DFT results

compound & symmetry & case & theory & remark & result \\
\hline
Cu & Fm-3m & non-close-packed step running along [11-2] on the (111) surface, stepped (243) face without reconstruction, monolayer steps, 7.6 Å terrace width, 10-coordinate Cu atom counting bonds up to 3.03 Å & DFT-PBEsol & - & displacement u⊥ from the bulk lattice site (normal to the vicinal plane, positive outwards) 0.04 Å; average change from bulk in the lengths of bonds to neighboring atoms -0.2 %; centroid of the occupied d-projected DOS with respect to EF -2.69 eV \\
Cl(ads) on Ru(0001) predosed with Cl to 6.9 atoms per nm² & - & in-plane cell area 1.02 nm² & rev-vdW-DF2 & this method missed its lab check on clean surfaces & binding energy to the surface (negative if bound) -2.90 eV; weakening of adsorption relative to the clean surface (positive if weaker) 1.13 eV \\
SiCl₃I on the Si-terminated PtSi(011) surface (axes b < a < c) & - & - & optB88-vdW//rev-vdW-DF2 & the same calculation in rev-vdW-DF2 missed its lab check on binding energies & ΔG of adsorption at 200 °C and a pressure of 10 Pa, harmonic adsorbate model 0.68 eV; ΔG of adsorption at 300 °C and a pressure of 10 Pa, harmonic adsorbate model 0.93 eV; ΔG of adsorption at 400 °C and a pressure of 10 Pa, harmonic adsorbate model 1.18 eV \\
the gas-phase dissociation Si3Cl8⁺ → Si(SiCl3)Cl2 + SiCl3⁺ & - & parent molecule: octachlorotrisilane & ωB97M-V//ωB97X-D3(BJ) & not checked against measurements & reaction energy for dissociation at 0 K 1.63 eV \\
amorphous phase of In-Ga-Zn-O with 1:2:1 cation stoichiometry & - & H atom (neighbours Ga at 1.66 Å (which has 4 O), Zn at 1.92 Å (3 O), In at 2.40 Å (5 O); nearest O at 2.58 and 2.60 Å) at an O vacancy holding two H (charge 0; as two H on metals; the missing O was bonded to 1 In, 2 Ga and 1 Zn; nearest metals Zn at 1.9 Å, Ga at 2.0 Å, In at 2.2 Å, Ga at 3.0 Å and Ga at 3.2 Å) & LAK on r2SCAN geometries & such values missed their lab check, which had only other elements; a learned potential made the glass; includes a lasting rearrangement of the glass & ²H quadrupolar coupling constant (C_Q) 0.058 MHz; ηQ 0.40 \\
Ni adatom on Ni/Si-terminated fluorite NiSi2(110) & - & bulk-terminated surface & RPBE + transition-state theory with r2SCAN vibrations & the same calculation in r2SCAN missed its lab check on pure metals' adatoms; which defect holds an off-stoichiometry is unsure; a lower path may exist; this ideal face wouldn't be stable in equilibrium & lg(δD) for surface mass transport, δD in cm³/s, T = 100 °C, across [-110], stoichiometric crystal -39.6; lg(δD) for surface mass transport, δD in cm³/s, T = 300 °C, across [-110], stoichiometric crystal -28.3; lg(δD) for surface mass transport, δD in cm³/s, T = 400 °C, across [-110], stoichiometric crystal -25.3 \\
amorphous phase of In-Ga-Zn-O with 4:2:3 cation stoichiometry & - & Zn atom (bonded to 4 O at 1.92 to 1.99 Å), sample 4, generated by quenching, no defect introduced & LAK on r2SCAN geometries & such values missed their lab check; a learned potential made the glass & zinc-67 quadrupolar coupling C_Q 29.0 MHz \\
SiCl₄ on amorphous Al₂O₃ with fluorine at 7.2 per nm² & - & intact molecule, surface coverage 0.90 nm^-2 & r2SCAN+rVV10 & one small patch, and a learned potential made the glass; the surface is metastable, as it has a lower form & E_def,surf 0.08 eV; molecular deformation energy on adsorption 0.03 eV; interaction term of the adsorption energy, with adsorbate and surface in their deformed geometries -0.72 eV; nonlocal vdW term of the adsorption energy -0.33 eV; change in zero-point energy upon adsorption 0.02 eV; highest harmonic vibrational frequency of the adsorbate 640 cm^-1 \\
SiF₂CH₃ surface species on a Mo₅Si₃(110) slab with silicon termination & - & - & rev-vdW-DF2 & - & Bader charge on the adsorbate (net) -0.28 e; adsorbate-induced work function change, one adsorbate per 1.01 nm² 0.05 eV; highest harmonic wavenumber of the adsorbate 3019 cm^-1 \\
bixbyite In2O3 & Ia-3 & La on In's site next to a vacancy of In, in the lowest form on its migration path & DFT-HSE06 & a rival form or path lies close; not checked against measurements & minimum principal component of the elastic dipole tensor, charge state -3, Fermi level at the valence band maximum (positive for expansion) 16.9 eV; intermediate principal component of the defect elastic dipole in charge state -3, Fermi energy at the valence-band maximum, positive for a defect that expands the host 24.5 eV; most positive principal value of the elastic dipole tensor for charge state -3, Fermi level pinned at the VBM (positive for an expansive defect) 26.4 eV \\
cobalt–nickel neutral-atom pair in isolation & - & best candidate found for the electronic ground state & scalar-relativistic r2SCAN & - & gap from the lowest to the next electron configuration found with the atoms 1.4 Å apart 0.40 eV; gap from the lowest to the next electron configuration found with the atoms 1.5 Å apart 0.15 eV; gap from the lowest to the next electron configuration found with the atoms 1.6 Å apart 0.04 eV; gap from the lowest to the next electron configuration found with the atoms 1.8 Å apart 0.01 eV; gap from the lowest to the next electron configuration found with the atoms 2 Å apart 0.01 eV \\
β-Si3N4 & P63/m & interstitial Ti, charge +1, spin 3/2, about S6 symmetry, nucleus: Ti with 6 N at 2.43 Å, part of the defect and with the most spin & r2SCAN on HSE06 geometries & - & site spin magnetisation (Voronoi-cell integration) 2.353 electrons \\
polar orthorhombic (Pca21) Hf0.5Zr0.5O2 with S on 3.12% of the anion sites & - & fully relaxed, one Hf₁₆Zr₁₆O₆₂S₂ SQS, lowest unconstrained polarization switching pathway found for 32 f.u. & DFT-r2SCAN & not checked against measurements & ferroelectric switching barrier 37.6 meV per formula unit \\
Mo2N & I41/amd & randomly placed O atoms on N sites, 3.1 per 100 lattice sites, or 9% of the N sites & DFT-PBEsol & the perfect host distorts too; even the perfect host changes shape in PBEsol, so it may not keep this structure & Fermi-level DOS per atom 0.60 states/(eV atom) \\
SiH₄ adsorbate on a C54-type TiSi₂(111) slab with Si termination and 3.7 preadsorbed N(CH₃)₂ per nm² & - & in-plane cell area 1.36 nm² & rev-vdW-DF2 & an adsorbed state may be short-lived; it may split as it lands & Bader charge on the adsorbate (net) 0.00 e; work function change upon adsorption, ΔΦ 0.05 eV; highest harmonic wavenumber of the adsorbate 2181 cm^-1 \\
gaseous SnCl2(OH)⁻ & - & singlet, anion of: dichloro(hydroxo)tin & ωB97X-D3(BJ) & - & Sn–Cl distance (center to ligand) 2.484 Å; Sn-O internuclear distance 2.019 Å; angle subtended at Sn by two Cl atoms 94 °; chlorine–tin–oxygen angle 95 ° \\